{"compound": "trigonal W3VS5Se3", "space_group": "P3m1, #156", "system": "neutral vanadium self-interstitial, 36-atom host supercell", "method": "rVV10", "average DOS within approximately ±0.4 eV of the Fermi level [states/eV per atom]": 0.302, "spin polarization around the Fermi energy [%]": 1.57, "net spin magnetic moment per cell [Bohr magnetons]": 1.731, "largest atomic spin magnetic moment [Bohr magnetons]": 1.646}
{"compound": "W2SeTe3", "space_group": "P2/m", "method": "DFT-HSE06", "calculated minimum direct band gap [eV]": 1.318, "harmonic mean of the directional hole effective masses [m_e]": 1.201}
{"compound": "orthorhombic CoNi2Te2", "space_group": "Ibam, #72", "method": "DFT-PBEsol", "volume per atom [Å3/atom]": 16}
{"compound": "orthorhombic platinum disulfide", "space_group": "Pbca, #61", "system": "2D form, number of layers: 4", "method": "vdW-DF-cx", "E_vac − E_VBM [eV]": 5.3}
{"compound": "monoclinic In3GaSeS3", "space_group": "Pm, #6", "system": "Si_In defect (next to 1 In and 3 S), 1 in every 12 substituted", "method": "DFT-r2SCAN", "cell length a [Å]": 4.588, "unit cell dimension b [Å]": 3.905, "lattice parameter c [Å]": 10.63, "average nearest-neighbor distance at the 4-coordinate dopant site [Å]": 2.371, "relative change in volume per atom [%]": -3.714}
{"compound": "orthorhombic Sn2SSe2Te (110) surface", "space_group": "Imm2, #44", "system": "thickness t = 16.3 Å", "method": "DFT-PBEsol", "mean nearest-neighbour (NN) spacing [Å]": 2.665, "film thickness (nucleus to nucleus) [Å]": 14.89, "minimum distance between any two atoms [Å]": 2.465}
{"compound": "tetragonal HfZr5Ru4 (110) surface", "space_group": "P4/mmm, #123", "system": "thickness t = 6.9 Å", "method": "optB88-vdW", "remark": "doubtful: it includes the strain energy of another functional's geometry", "γ_surf [J m⁻²]": 2.1}
{"compound": "Sr2Zn6Sn3", "space_group": "P31m", "system": "neutral Sr-on-Sn antisite, 33-atom cell, from the pure elements", "method": "DFT-HSE06", "remark": "doubtful: it includes the strain energy of another functional's geometry", "defect formation enthalpy ΔHf [eV]": 1.7}
{"compound": "Mg5PdAl", "space_group": "P4/mmm", "method": "mBEEF", "average DOS within approximately ±0.4 eV of the Fermi level [states/eV per atom]": 0.344}
{"compound": "monoclinic ZnCdHg3STe4", "space_group": "Cm, #8", "method": "DFT-r2SCAN", "heat of formation [eV/atom]": -0.3}
{"compound": "tetragonal Sc2Pt3CuSi4", "space_group": "P-4m2, #115", "system": "neutral Va_Pt defect (12-fold site), 40-atom host supercell", "method": "DFT-r2SCAN", "average DOS within approximately ±0.4 eV of the Fermi level [states/eV per atom]": 0.408}
{"compound": "hexagonal CsBrClF", "space_group": "P6_3mc, #186", "method": "DFT-r2SCAN", "mixing enthalpy with respect to P63/mmc CsBrF2 and P63/mmc CsBrCl2 [meV atom⁻¹]": -0.103}
{"compound": "cubic RhCoZnAl (110) surface", "space_group": "F-43m, #216", "system": "thickness t = 6.2 Å", "method": "PBEsol+DMFT", "maximum long-time d-shell magnetic moment in the paramagnetic phase [Bohr magnetons]": 0.958, "largest instantaneous d-shell magnetic moment [Bohr magnetons]": 1.555, "quasiparticle mass enhancement factor m*/mb": 2.695}
{"compound": "tetragonal dimolybdenum phosphide", "space_group": "I4/mcm, #140", "method": "DFT-PBEsol", "volume per atom [Å3/atom]": 14}
{"compound": "monoclinic LuSc3H4O4Se4", "space_group": "Cm, #8", "method": "AM05", "remark": "doubtful: it includes the strain energy of another functional's geometry", "mixing enthalpy with respect to P21/m LuHOSe and P21/m ScHOSe [meV atom⁻¹]": 2.897}
{"compound": "tetragonal Fe2NiAs (100) surface", "space_group": "I4/mmm, #139", "system": "thickness t = 3.5 Å", "method": "PBEsol+DMFT", "maximum long-time d-shell magnetic moment in the paramagnetic phase [Bohr magnetons]": 2.564, "largest instantaneous d-shell magnetic moment [Bohr magnetons]": 2.772}